Simulation summary

crystal	system	functional	remark	result
amorphous HfO2 with 6.7 OH per nm²	reaction O-[C3H9Si]* + ZnEt2 → O-ZnEt* + [C3H9Si]Et (ZnEt2 = diethylzinc) at a full inhibitor layer of (dimethylamino)trimethylsilane (bound by SiMe3(NMe2) + H* → SiC3H9* + C2H7N; 2.5 per nm²), 1.19 nm² cell, gas at 10 Pa	transition-state theory on ωB97M-V//r2SCAN+rVV10	not checked against measurements; one patch of a glass that a learned potential made; with estimated vibrations	log10 of the net rate per site in s⁻¹, ignoring competing reactions (150 °C) -19.6; log10 of the net rate per site in s⁻¹, ignoring competing reactions (250 °C) -16.3; log10 of the net rate per site in s⁻¹, ignoring competing reactions (350 °C) -13.9
methylated amorphous SiO2 with 2.8 × 10¹⁴ Si-CH3/cm² and 1.4 × 10¹⁴ OH/cm² (SiOCH model)	reaction Ru(PhEt)(Et-chd) → Ru(PhEt)* + Et-chd (Ru(PhEt)(Et-chd) = (1-ethyl-1,4-cyclohexadiene)(ethylbenzene)ruthenium) at a full inhibitor layer of (dimethylamino)trimethylsilane (bound by SiMe3(NMe2) + H* → SiC3H9* + C2H7N; 0.7 per nm²), 1.45 nm² surface unit cell, gas-phase pressure of 10 Pa	transition-state theory on ωB97M-V//r2SCAN+rVV10	not checked against measurements; crowded by its periodic images; no saddle was found; one patch of a glass that a learned potential made; the products lie above the transition state; the slab may have a lower form; with estimated vibrations	log10 of the net rate per site in s⁻¹, ignoring competing reactions (150 °C) -31.9; log10 of the net rate per site in s⁻¹, ignoring competing reactions (250 °C) -25.0; log10 of the net rate per site in s⁻¹, ignoring competing reactions (350 °C) -20.3
Ru(0001) surface with a full monolayer of hydrogen adsorbed at fcc sites	reaction MoF6 → MoF5* + F*, 1.01 nm² surface unit cell, gas-phase pressure of 10 Pa	transition-state theory on r2SCAN+rVV10	this method missed its lab check on sticking probabilities; a structure isn't fully relaxed; another reaction may be faster; the product can fall back, so it assumes a further step that takes 1 s; the saddle may be that of another motion	log10 of the net rate per site in s⁻¹, ignoring competing reactions (150 °C) -20.5; log10 of the net rate per site in s⁻¹, ignoring competing reactions (250 °C) -18.5; log10 of the net rate per site in s⁻¹, ignoring competing reactions (350 °C) -17.2; log10 of the net rate per site in s⁻¹, ignoring competing reactions (450 °C) -16.2